{"formula": "gmelinite-type SiO2 at 1 bar and 250 K", "case": "N2 containing 10% CF4, depressurized to 0.02 bar", "xc": "PBE-D4", "deliverable capacity [mmol/g]": 0.312}